Crystal; System; Theory; Remark; Result
isolated HfO2(100) slab of 5 cation layers cleaved from the bulk polar orthorhombic Pmn21 phase; indexed with a = 3.4 Å, b = 5.1 Å, c = 3.8 Å, no adsorbates; r²SCAN+rVV10; "not checked against measurements; the k-mesh can miss a band edge"; "mean ionization potential (IP) of the top and bottom surfaces 5.48 eV; EA (average of both surfaces) 2.01 eV; computed energy gap (counting any surface states) 3.46 eV"
free-standing (100) slab of nonpolar orthorhombic (Pbcn) ZrO2 with 4 cation layers; indexed with a = 5.0 Å, b = 5.6 Å, c = 5.2 Å, no adsorbates; one-shot HSE06 on r²SCAN+rVV10 orbitals and geometries; "not checked against measurements; the Pbcn crystal isn't quite a minimum; the film left that phase as it relaxed, and what it became depends on the search; the k-mesh can miss a band edge"; "mean ionization potential (IP) of the top and bottom surfaces 8.41 eV; EA (average of both surfaces) 3.23 eV; computed energy gap (counting any surface states) 5.18 eV"
unsupported 8-cation-layer (011) slab cleaved from ferroelectric o-Hf0.5Zr0.5O2 (Pca21); polar along c, Hf and Zr ordered in alternate layers, positive face carrying 2 extra OH⁻ and negative face 2 extra H⁺ per 37 Å²; one-shot HSE06 on r²SCAN+rVV10 orbitals and geometries; "not checked against measurements; sensitive to the arrangement of H; the k-mesh can miss a band edge"; "IP of the P+ surface 6.80 eV; IP on the negative side of the polarization 5.95 eV; electron affinity χ of the positively poled surface 1.94 eV; χ (P⁻ surface) 1.08 eV; computed energy gap (counting any surface states) 4.87 eV"